DFT results

[HSE06+D3(BJ)] Ga5In3Se5S3 [P3m1], at 3 GPa (remark: without LO-TO splitting): highest zone-center phonon = 346 cm-1
[HSEsol] SnCuSb [P3m1] (remark: without LO-TO splitting): highest zone-center phonon = 196 cm-1
[r²SCAN] NiTaSi [F-43m], biaxial ε_∥ = +1%, (001) plane (remark: without LO-TO splitting): highest zone-center phonon = 312 cm-1
[GGA-PBEsol] Ca2ZrFeO6 [Fm-3m], on the lattice of Ba2ZrFeO6 (remark: doubtful; without LO-TO splitting): highest zone-center phonon = 745 cm-1
[PET-OMat-S (machine-learned potential)] RuCo2GeSi2 [P4mm] (remark: without LO-TO splitting): highest zone-center phonon = 368 cm-1
[HSE] Al3Co4Ge [P4/mmm] (remark: doubtful; without LO-TO splitting): highest zone-center phonon = 354 cm-1
[N12] FeCa2O3 [P-3m1] (remark: without LO-TO splitting): highest zone-center phonon = 502 cm-1
[PET-MAD-S 1.6 (machine-learned potential)] InZnAu2Mg [P3m1] (remark: without LO-TO splitting): highest zone-center phonon = 264 cm-1
[r²SCAN] AgBC4N4 [P-43m] (remark: without LO-TO splitting): highest zone-center phonon = 2321 cm-1
[HSE] Zr2La2O5S2 [I4/mmm], at 6 GPa (remark: without LO-TO splitting): highest zone-center phonon = 886 cm-1
[HSE] AuSn3N [Pm-3m] (remark: without LO-TO splitting): highest zone-center phonon = 154 cm-1
[GGA-PBEsol] Ag2P2O7 [C2/m], +1.12% shear strain between [001] and [010] (remark: without LO-TO splitting): highest zone-center phonon = 1087 cm-1
[PET-OMat-S+D3(BJ) (machine-learned potential)] SeOF2 [P21/m] (remark: without LO-TO splitting): highest zone-center phonon = 982 cm-1
[HSEsol+SOC] ZrCaB4 [P6/mmm] (remark: without LO-TO splitting): highest zone-center phonon = 787 cm-1
[LDA] AgGa2BiTe2 [I-4m2] (remark: without LO-TO splitting): highest zone-center phonon = 215 cm-1
[PET-OMat-S (machine-learned potential)] B2 AlRh, biaxial ε_∥ = -1%, (111) plane (remark: without LO-TO splitting): highest zone-center phonon = 289 cm-1
[HISS] cubic TiC, uniaxial strain ∥ [111]: +1% (remark: without LO-TO splitting): highest zone-center phonon = 527 cm-1
[GGA-PBEsol] Ga4Pt2ZrHf [Amm2] (remark: without LO-TO splitting): highest zone-center phonon = 251 cm-1
[PET-MAD-S 1.6 (machine-learned potential)] VGaFe2 [Fm-3m], biaxial ε_∥ = -0.75%, (001) plane (remark: without LO-TO splitting): highest zone-center phonon = 318 cm-1
[HSE] Ir2ZrCa [P4/mmm], biaxial ε_∥ = -1.5%, (001) plane (remark: without LO-TO splitting): highest zone-center phonon = 267 cm-1
[GGA-PBEsol] LaSeCl [Pnma] (remark: without LO-TO splitting): highest zone-center phonon = 236 cm-1
[GGA-PBEsol] AgGaZn5 [P4/mmm] (remark: without LO-TO splitting): highest zone-center phonon = 190 cm-1
[HSE03] W2HfN [Cmmm] (remark: without LO-TO splitting): highest zone-center phonon = 604 cm-1
[r²SCAN] Fr4AuBr3 [Cmmm] (remark: without LO-TO splitting): highest zone-center phonon = 79 cm-1